Calculated properties

potassium gold cobalt oxide K2AuCoO4 (Amm2), (010)-oriented surface, 6.6 Å film
functional: DFT-HSE06
surface energy per unit area: 0.22 J/m2

mercury zinc telluride HgZn3Te4 (Cm), (010)-oriented surface, 10.9 Å film
functional: DFT-PBEsol
surface energy per unit area: 0.27 J/m2

Zn2Cs2STe2(110) (C2/m), 12.4 Å film
functional: MS0
remark: doubtful: it includes the strain energy of another functional's geometry
surface energy per unit area: 0.17 J/m2

MgAg2Zn intermetallic (Fm-3m), (110)-oriented surface, 6.8 Å film
functional: MACE-MPA-0 (machine-learned potential)
surface energy per unit area: 0.77 J/m2

HfPd8Al2 (Immm), (010) surface, 10.3 Å film
functional: DFT-PBEsol
surface energy per unit area: 2.08 J/m2

Ti5In intermetallic (P-62m), (10-10)-oriented surface, 13.1 Å film
functional: r2SCAN+SOC
remark: doubtful: it includes the strain energy of another functional's geometry
surface energy per unit area: 2.23 J/m2

WPtCu intermetallic (P4/nmm), (100)-oriented surface, 5.5 Å film
functional: BEEF-vdW
remark: doubtful: it includes the strain energy of another functional's geometry
surface energy per unit area: 2.17 J/m2

Ru2Co2NiAl5 intermetallic (Amm2), (010)-oriented surface, 4.1 Å film
functional: DFT-r2SCAN
surface energy per unit area: 2.35 J/m2

NbLaPO(100) (P4/nmm), 12.0 Å film
functional: DFT-r2SCAN
surface energy per unit area: 1.45 J/m2

Mg2NiCu intermetallic (Fm-3m), (110)-oriented surface, 4.3 Å film
functional: r2SCAN+rVV10
remark: doubtful: it includes the strain energy of another functional's geometry
surface energy per unit area: 1.22 J/m2

NiAu5Cu6 intermetallic (Cmmm), (010)-oriented surface, 11.7 Å film
functional: MACE-MPA-0 (machine-learned potential)
surface energy per unit area: 0.97 J/m2

Y3Pt2Ni intermetallic (P21/m), (010)-oriented surface, 8.7 Å film
functional: DFT-HSE06
remark: doubtful: it includes the strain energy of another functional's geometry
surface energy per unit area: 1.34 J/m2